Computed values

We ran PBEsol on the band of the skeletal bend at N bonded to two C and Mo (mixed with the Mo-N stretch of N bonded to two C and Mo; one mode per cell) at the reacting site after the step O-H* + Mo(NtBu)2(NMe2)2 → O-Mo(NtBu)2(NMe2)* + HNMe2 on α-cristobalite SiO2(101) with 4.9 single silanols per nm² (1.6 nm² cell) (remark: such values missed their lab check in r2SCAN+rVV10; the product may have lower forms) and found that its harmonic wavenumber is 321 cm-1.